DFT results

aqueous conversion of [Ag(C3H4N2)(H2O)2]⁺ (T-shaped, singlet, ligand bound by 1 ring N, protonated at ring N) to [Ag(C3H4N2)(H2O)]⁺ (linear, singlet, ligand bound by 1 ring N, protonated at ring N), balanced by liquid water; ligand, in any protonation state: imidazole by PBE0-D3(BJ)/SMD//B3LYP-D4 with no outer waters (remark: not checked against measurements) => standard Gibbs energy change at 25 °C -9.6 kJ/mol
cobalt metal in Fm-3m, No. 225, self-supporting film (orientation (110), thickness 0.73 nm), 6 monolayers by r²SCAN on rescaled PBEsol geometries (remark: not checked against measurements) => excess energy over the bulk crystal (0 K) 0.494 eV/atom, excess energy per nominal surface area (0 K) 2.72 J/m²
monoclinic hafnium(IV) oxide, F_i-Al_Hf associate, charge state -2, at the O site coordinated by 3 Hf at 2.04–2.14 Å by r2SCAN => Bader charge of O (one atom 1.6 Å from the defect's centre) -1.28 e, Bader charge of Hf (one atom 1.9 Å from the defect's centre) 2.66 e, Bader charge of O (one atom 2.0 Å from the defect's centre) -1.47 e, Bader charge of Hf (one atom 2.1 Å from the defect's centre) 2.65 e, Bader charge of O (one atom 2.1 Å from the defect's centre) -1.41 e, Bader charge of O (one atom 2.6 Å from the defect's centre) -1.39 e
free pair of neutral potassium and palladium atoms, minimum-energy electronic state among those found by scalar-relativistic r²SCAN => highest occupied orbital energy (1.2 Å apart) -3.32 eV, highest occupied orbital energy (1.3 Å apart) -3.23 eV, highest occupied orbital energy (1.4 Å apart) -3.16 eV, highest occupied orbital energy (1.5 Å apart) -3.11 eV, highest occupied orbital energy (1.6 Å apart) -3.10 eV, highest occupied orbital energy (1.8 Å apart) -3.13 eV
CoSi2(111) without adsorbates, its outer trilayer consisting of one Co plane between two Si planes, surface Si atom (bonded to 3 Co and Si, and to Cl and Mo of the adsorbate; 0.1 Å above the adsorbate-free surface's top heavy atom) beside reacted MoCl5 (split into Cl3Mo (on Co and Si), Cl (on Co and Si) and Cl (on Si)), coverage 0.91 × 10¹⁴ cm⁻² by r²SCAN on r²SCAN+rVV10 geometries (remark: other products may be lower) => Bader charge of Si (ground state) 0.79 e, Bader charge of Si (with the core hole, counting its charge) -0.03 e
initially bare Si0.5Ge0.5(100), with buckled dimers (p(2×2)), after adsorbing 3.3 Br per nm², in-plane supercell area: 1.23 nm2 by r²SCAN+rVV10 (remark: from a provisional projection; one random arrangement of the alloy) => mean Br-Si ICOHP (added Br bonded to 1 Si) -6.14 eV, mean Br-Si bond order ICOBI (added Br bonded to 1 Si) 0.90
the gas-phase dissociative ionization e⁻ + IrF3 → IrF2⁺ + F + 2 e⁻ by r²SCAN-D4//ωB97X-D3(BJ) (remark: not checked against measurements) => thermochemical threshold energy at 0 K 13.74 eV
aqueous-phase deprotonation step [Cu(C3H3O4)(H2O)2] → [Cu(C3H2O4)(H2O)2]⁻ + H⁺, ligand, in any protonation state: malonate by PBE0-D3(BJ)/SMD//B3LYP-D4 with 12 explicit outer waters (remark: the same calculation in ωB97M-V/SMD missed its lab check; the method's mean absolute error on like measurements is 2.2 log units) => pKa at 25 °C 1.9